Task: estimate the r2SCAN+rVV10 result for Cs3SrGe2Cl9 (P-3m1).
Answer: volume 31 A^3/atom

Q: What does r2SCAN give for YbCdP2O7 (P-1)?
A: The volume is 12 A^3/atom.

Task: estimate the r2SCAN result for ScZrZnIn (Pmmm).
Answer: volume 20 A^3/atom

Task: estimate the r2SCAN+rVV10 result for C28H16N10NiS4 (I-4).
Answer: volume 11 A^3/atom

Q: What does r2SCAN+U give for RbCaUBr6 (P-31c)?
A: The volume is 41 A^3/atom.

Task: estimate the r2SCAN result for La2Pt4Ga3Sn (P-4m2).
Answer: volume 20 A^3/atom

Task: estimate the r2SCAN result for MoNi2Pd5 (Pbam).
Answer: volume 14 A^3/atom

Q: What does r2SCAN give for PdAu8In2 (C2/m)?
A: The volume is 18 A^3/atom.